Calculations on BaAl₂Ga₂O₇ (P6₃/m, #176) with PBEsol yield a bulk modulus K of 153 GPa.
Calculations on Si5Ge2CSn2 (Cm) with GFN1-xTB (tight binding) yield a bulk modulus K of 88 GPa.
With MACE-MPA-0 (machine-learned potential), we obtain for Ti₃Ta₄NbC₄ (P3m1, #156) a bulk modulus K of 216 GPa.
Calculations on Pd₄S (P-42₁c, #114) with SevenNet-l3i5 (machine-learned potential) yield a bulk modulus K of 143 GPa.
With r2SCAN, we obtain for Sr₄O₃ (P-43m, #215) a bulk modulus K of 44 GPa.
Calculations on MoRh3Al2 (P4/mmm) with PET-OMat-S (machine-learned potential) yield a bulk modulus K of 214 GPa.
With PBEsol, we obtain for Y₃Sc₂ (R-3m, #166) a bulk modulus K of 45 GPa.
Calculations on La₃CSb (Pm-3m, #221) with HSE06 yield a bulk modulus K of 68 GPa.
Calculations on MoCo₃Ni₄ (I4/mmm, #139) with EAM (force field) yield a bulk modulus K of 162 GPa.
Calculations on Zr2PtNi (Pmn21) with PBEsol yield a bulk modulus K of 164 GPa.
Calculations on MgLaCuZn (F-43m, #216) with PET-MAD-S 1.6 (machine-learned potential) yield a bulk modulus K of 54 GPa.
With PET-OMat-S (machine-learned potential), we obtain for Mn4Pt4Ni5 (I4/m) (remark: not the ground state) a bulk modulus K of 157 GPa.
Calculations on Mg5PdCu4 (P4/mmm) with PBEsol yield a bulk modulus K of 81 GPa.
With r2SCAN, we obtain for Sc₃Se (Cmcm, #63) a bulk modulus K of 72 GPa.
Calculations on Ta₅Pd (P-1, #2) with SevenNet-0 (machine-learned potential) yield a bulk modulus K of 200 GPa.
Calculations on CuAsO₂ (P-1, #2) with rVV10 yield a bulk modulus K of 38 GPa.
With MACE-MPA-0 (machine-learned potential), we obtain for ordered CuNiZn₂Si₀.₅Ge₀.₅ (P2/m, #10) a bulk modulus K of 111 GPa.
Calculations on Ta8Ru (I4/mmm) with PBEsol yield a bulk modulus K of 222 GPa.
Calculations on Ti₅In₂Bi (I4/mmm, #139) with PBEsol yield a bulk modulus K of 114 GPa.
Calculations on Y₂GaTe (Cmcm, #63) with PBEsol yield a bulk modulus K of 70 GPa.
Calculations on Mg₃Lu₂ScN₃O₃ (C2/m, #12) with r2SCAN yield a bulk modulus K of 176 GPa.
Calculations on Al₂Se₂Te (I4₁md, #109) with r2SCAN yield a bulk modulus K of 27 GPa.
With PET-OMAD-S (machine-learned potential), we obtain for CaZnGa₃ (I-4m2, #119) a bulk modulus K of 58 GPa.
With MEAM (force field), we obtain for Y₃Pd₂ (P4/mbm, #127) a bulk modulus K of 95 GPa.